Calculated properties

Compound & Symmetry & System & Theory & Remark & Result \\
\hline
thermal atomic layer deposition of Ni2Si by sequential exposure to Ni(CH2CHCH2)2, SiCl4 and H2 on the Ni-terminated (100) surface of δ-Ni2Si (lattice parameters b < a < c) & - & doses: 10 Pa for 2 s then 100 Pa for 10 s then 100 Pa for 10 s, with 5 s purges & a mean-field microkinetic model on optB88-vdW//rev-vdW-DF2 (worse than guessing on published processes) & this model missed its lab check; growth from the precursor alone may be false; the precursor already loosens a ligand as it lands; the model has no sink for the precursor's carbon, so any that stays limits growth; self-limited growth, off the film's composition; growth that counts as self-limited may still rise with the dose & net Ni deposition per ALD cycle at 200 °C 4.7 atoms/nm² \\
solid CuTi2(OiPr)9Cl & - & molecular crystal, space group P-1, 2 formula units per primitive cell & rev-vdW-DF2 & - & mass per unit volume 1.324 g/cc \\
a-HfO2 with OH coverage of 6.7 nm⁻² & - & reacted CF2 (turned into CHF2 (with H from the slab, on Hf and O)), coverage 0.84 per nm² & r²SCAN on r²SCAN+rVV10 geometries & one small patch, and a learned potential made the glass; other products may be lower & ΔVL on adsorption with respect to the adsorbate-free substrate 0.16 eV \\
2-atom Zn cluster on α-SiO2(101) (cristobalite) with a surface F density of 4.9 nm⁻² & - & lowest form found, unreacted with the surface & r²SCAN+rVV10 & this method missed its lab check & energy released per atom when isolated adatoms aggregate into the cluster (positive if exothermic) 0.04 eV; energy required to detach a single atom from the cluster onto the bare surface as an isolated adatom 0.07 eV; formation energy per atom relative to the bulk metal 1.51 eV; binding energy per atom relative to free atoms (positive = bound) 0.18 eV \\
reaction Al(hfac)Cl* → Al(hfac)* + Cl* on Al/Cu-terminated θ-CuAl2(101) & - & hfac: hexafluoroacetylacetonate & RPBE//rev-vdW-DF2 & - & ETS − EIS, with the adsorbed reactant as initial state 0.48 eV \\
clean Co(0001) & - & surface Co atom (bonded to 9 Co, and to C of the adsorbate; 0.1 Å above the adsorbate-free surface's top heavy atom; one of 3 alike) beside the adsorbed product of the step GaMe3 → GaMe2* + Me*, coverage 1.19 per nm² & PBEsol ΔSCF on r²SCAN+rVV10 geometries & its lab check passed, but had no case like this; its calibration, in a metal, may not carry over; the product may have lower forms; about the mean of a spin-split line & EB(Co 2p3/2) (EF = 0, calibrated to one experimental line) 778.20 eV \\
amorphous Ga-Zn-O with Ga:Zn = 1:2 & - & O atom (bonded to 4 Zn; 3.51 Å from the defect) at an O vacancy holding two H (charge +2; as one H on metal and a hydroxyl; the missing O was bonded to 2 Ga and 1 Zn; nearest metals Ga at 1.9 Å, Ga at 1.9 Å, Ga at 2.9 Å, Zn at 3.0 Å and Zn at 3.3 Å) & r²SCAN & not checked against measurements; a learned potential made the glass; without the cell's charged background, about 0.2 eV higher per unit of positive charge; with the core hole its sign may differ & initial-state O 1s core-level binding energy shift relative to the O average in the defect-free film 0.53 eV; defect-induced initial-state shift in the O 1s binding energy of the same atom 0.51 eV \\
nickel at the Σ13 (320) symmetric tilt boundary about the [001] axis in fcc copper & - & substituting for Cu, 1.45 solute atoms per nm² & r²SCAN + Landauer transport & this method missed its lab check on pure metals' clean boundaries; the solute hardly binds there; the solute's site lies off the boundary plane; may not be converged & solute-induced increase in specific grain boundary resistance 0.023 fΩ m²; area-specific resistance 0.140 fΩ m²; mean probability of electron backscattering at the interface 14.0 %; G/A (Landauer) 1.001 ×10¹⁵ S/m² \\
octafluorocyclobutane adsorbed on Si(111), with one Cl on each top Si atom & - & coverage 0.87 per nm², intact & r²SCAN+rVV10 & - & surface preparation energy (distortion to the adsorption geometry) 0.00 eV; ΔE_def of the adsorbate 0.00 eV; E_int between the deformed adsorbate and surface -0.27 eV; adsorption energy contribution from nonlocal vdW correlation -0.21 eV \\
β-Si3N4(0001) with 6.0 NH2 and 6.0 NH per nm² & - & reaction N-TaCl4* + N2H4 → N-TaCl3(NHNH2)* + HCl (co-reactant's ligand exchange; following N-H* + TaCl5 → N-TaCl4* + HCl; the grafted Ta is bonded to one N of the surface; one surface proton has also moved), 1.50 nm² cell & transition-state theory on RPBE//r²SCAN+rVV10 & r2SCAN+rVV10 missed its lab check on barriers; a higher saddle may lie on the way; other bonds change too; the products lie above the transition state; this method's largest rise lies between other states & log10(r/s⁻¹) per free site from the gas at 1 Torr and 200 °C -10.1; log10(r/s⁻¹) per free site from the gas at 1 Torr and 300 °C -8.3; log10(r/s⁻¹) per free site from the gas at 1 Torr and 400 °C -7.0; log10 of the rate constant (s⁻¹) for reaction from the adsorbed state at 100 °C -5.7; log10 of the rate constant (s⁻¹) for reaction from the adsorbed state at 200 °C -2.1; log10 of the rate constant (s⁻¹) for reaction from the adsorbed state at 300 °C 0.2 \\
tantalum solute at the Σ5 (210)[001] coincidence-site-lattice symmetric tilt boundary in bcc tungsten & - & one solute atom per 0.90 nm² & r²SCAN & not checked against measurements & solute segregation energy at the as-cleaved fracture surface, no redistribution to more stable sites, relative to a substitutional site in bulk W (negative means attraction to the surface) -0.25 eV \\
hexagonal lanthana & - & aluminum replacing lanthanum neighboring zirconium replacing lanthanum, charge 0, spin 1/2, about Cs symmetry, nucleus: O with 1 Al at 1.84 Å, 1 Zr at 2.20 Å and 2 La at 2.49 Å, 2.2 Å from the atom with the most spin & PBEsol on HSE06 geometries & this charge is never the stable one & isotropic ¹⁷O HFCC -7.67 MHz; anisotropic ¹⁷O hyperfine coupling constant b (A∥ = a + 2b) -1.09 MHz; quadrupolar coupling constant χ of oxygen-17 -0.97 MHz; N↑ − N↓ in the atom's Voronoi cell 0.018 electrons \\
amorphous Ti45W30N25 & - & melt-quenched & LDA on PBEsol geometries & its elements have begun to separate, so it may depend on the cell's size; a learned potential made the glass & DOS at EF 0.69 states/(eV atom) \\
O-covered Ir(111) (0.25 ML, fcc sites, 2×2) & - & surface Ir atom (bonded to 9 Ir, and to Br and Ti of the adsorbate; 1.2 Å below the adsorbate-free surface's top heavy atom) beside intact adsorbed TiBr4, coverage 0.98 per nm² & RPBE ΔSCF on r²SCAN+rVV10 geometries & its lab check passed, but had no case like this; at best metastable, as a reacted form is lower; a bond of the surface opens & EB(Ir 4f7/2) (EF = 0, calibrated to one experimental line) 60.53 eV; Ir 4f7/2 CLS relative to the substrate component -0.28 eV \\
InP(110) (clean surface) & - & surface In atom (bonded to 3 P, and to S of the adsorbate; 0.2 Å below the adsorbate-free surface's top heavy atom) beside the adsorbed product of the step H2S → SH* + H* (H2S dissociates at a bond to H), coverage 0.68 per nm² & r²SCAN on r²SCAN+rVV10 geometries & the product may have lower forms & ground-state Bader charge of In 1.02 e; In Bader charge (core-hole state, incl. hole charge) 1.20 e \\
AlGa3P4 & P-43m & barium replacing aluminum, an ordered alloy, in the growth that favours it most, with chemical potentials relative to the elements of -2.41 eV for Ba and -1.19 eV for Al & r²SCAN with HSE06 band edges & not converged with the cell's size; not checked against measurements & E_f(q = +1, EF = E_VBM) 3.90 eV; E_f(q = 0, EF = E_VBM) 4.27 eV; E_f(q = -1, EF = E_VBM) 5.29 eV; defect formation energy at mid-gap 4.14 eV \\